Formula; Symmetry; Case; Functional; Remark; Result
AlCNNb; P3m1, #156; B(C) center, 1 in 9; r²SCAN; -; near-Fermi-level density of states (DOS, window half-width ≈ 0.4 eV) 0.360 states/eV per atom
GeO7Sc2Si; Imma, #74; -; GGA-PBEsol; -; cell volume per atom 9.6 A^3/atom
(001) dicalcium silicate surface; C2/c, #15; 14.9 Å film; WC; doubtful: it includes the strain energy of another functional's geometry; surface energy γ 0.69 J/m²
ScSbNi2O6; R3; Zn substituting for Ni (site 2 of 2), 1 in 8; OFR2; -; "net spin magnetization integrated over the cell 2 μB; largest local spin magnetic moment μ_spin 1.533 μB"
TaW2MoN4; P-6m2; (11-20) surface, 5.7 Å film; r2SCAN+SOC; doubtful: it includes the strain energy of another functional's geometry; surface energy γ 2.47 J/m²
(010) AuI3Na surface; C2/m, #12; 8.1 Å film; mBEEF; doubtful: it includes the strain energy of another functional's geometry; surface energy γ 0.03 J/m²
CuGaZr; Pnma, #62; Mn(Cu) center, 1 in 8; r²SCAN; -; "lattice parameter a 6.526 Å; lattice parameter b 4.160 Å; c 7.280 Å; mean dopant–neighbour distance over the 10 closest atoms 2.784 Å; ΔV_atom/V_atom 0.739 %"
iodine; Cmcm, #63; I(i)^{×} center, 32-atom cell, from the pure elements; HSE06+D3(BJ); doubtful: it includes the strain energy of another functional's geometry; defect formation enthalpy ΔHf 1.44 eV
AuLaSTe; Pbcm, #57; I(S) center, 1 in 8; r2SCAN+D3(BJ); -; substitutional energy 1.52 eV
(110) Ni4Sc5Zn surface; P4/mmm, #123; 8.9 Å film; LDA; -; electron work function 3.67 eV
Ti2Nb2C3N; R-3m; -; r²SCAN; -; near-Fermi-level density of states (DOS, window half-width ≈ 0.4 eV) 0.336 states/eV per atom
GeLi2RaSe2Te2; Fmm2, #42; -; MS0; doubtful: it includes the strain energy of another functional's geometry; enthalpy of formation -1.07 eV atom⁻¹
Co2Ni8Pt; C2/m, #12; -; r²SCAN; -; enthalpy of formation -0.03 eV atom⁻¹
(010) Ag2MgSSe3Si surface; Cm, #8; 16.2 Å film; HSE; -; theoretical VBM–CBM gap 2.26 eV
Zr2CrN3; Immm; (010) surface, 6.7 Å film; PBEsol+DMFT; -; "max. long-lived d moment (PM state) 3.294 μB; largest instantaneous d-shell magnetic moment 3.508 μB"
Ba4O10Sc3; I4/mmm, #139; La(Ba) center (12-fold site), 1 in 8; GGA-PBEsol; -; near-Fermi-level density of states (DOS, window half-width ≈ 0.4 eV) 0.889 states/eV per atom